Within DFT-r2SCAN, Ti3As4 (I-43d, No. 220) is found to have a DOS near EF (about ±0.4 eV) of 0.451 states/eV per atom.
Within optB88-vdW, HfNbTa2Ge2 (Cmcm, No. 63) (P = 5 GPa) is found to have a DOS near EF (about ±0.4 eV) of 0.475 states/eV per atom.
Within HSE12s, Zr2TaRu6Al3 (Cmmm, No. 65) is found to have a DOS near EF (about ±0.4 eV) of 0.279 states/eV per atom.
ordered LaSn0.5Ge0.5 (Pm, No. 6) was studied in DFT-r2SCAN, where its DOS near EF (about ±0.4 eV) equals 0.725 states/eV per atom, its max. Γ phonon freq. (computed cell) equals 156.7 cm-1 and its mixing energy relative to LaSn and LaGe in the Cmcm structure equals 21.06 meV/atom.
Within r2SCAN-L, indium(III) antimonide (InSb) (Cmcm, No. 63) is found to have a DOS near EF (about ±0.4 eV) of 0.404 states/eV per atom.
AlGa2B6 (R-3m) was studied in WC, where its DOS near EF (about ±0.4 eV) equals 0.145 states/eV per atom.
Within DFT-PBEsol, Mg2GaGe (C2, No. 5) is found to have a DOS near EF (about ±0.4 eV) of 0.232 states/eV per atom and a max. Γ phonon freq. (computed cell) of 278.9 cm-1.
Ca2AlF8 (C2/m, No. 12) ([100], [010] shear strain component = +3%) was studied in optB88-vdW, where its DOS near EF (about ±0.4 eV) equals 1.060 states/eV per atom.
Within DFT-r2SCAN, Rh3Pd3Zn3InGa2 (Cmm2, No. 35) is found to have a DOS near EF (about ±0.4 eV) of 0.329 states/eV per atom.
PrMn2Ge2 (I4/mmm, No. 139) was studied in DFT-HSE06 (remark: doubtful), where its DOS near EF (about ±0.4 eV) equals 0.307 states/eV per atom.
Zr4CuPdAs6 (I-42m, No. 121) was studied in DFT (LDA), where its DOS near EF (about ±0.4 eV) equals 0.444 states/eV per atom.
Zr5TiO3 (P31m) was studied in DFT-PBEsol, where its DOS near EF (about ±0.4 eV) equals 0.424 states/eV per atom, its G_Hill equals 89.39 GPa, its Hill Young's modulus EH equals 229.1 GPa, its max. Γ phonon freq. (computed cell) equals 431.4 cm-1, its mixing energy relative to Ti2O and Zr2O in the P-3m1 structure equals 34.84 meV/atom and its Voigt-Reuss-Hill Poisson ratio ν_VRH equals 0.281.
Within DFT (LDA), YNbSe4 (C2/c) is found to have a DOS near EF (about ±0.4 eV) of 0.153 states/eV per atom.
Within DFT-PBEsol, MnNi2AuN (P4/mmm, No. 123) is found to have a DOS near EF (about ±0.4 eV) of 0.711 states/eV per atom, a spin polarization ratio near the Fermi energy of -10.70 %, a max. Γ phonon freq. (computed cell) of 636.1 cm-1 and a largest atomic spin magnetic moment of 2.896 μB.
Within BLYP, SrCaLa2Pt8 (C2/m) is found to have a DOS near EF (about ±0.4 eV) of 0.642 states/eV per atom.
MgMn3AuSn (R3m, No. 160) was studied in DFT-HSE06 (remark: not the ground state; doubtful), where its DOS near EF (about ±0.4 eV) equals 0.565 states/eV per atom.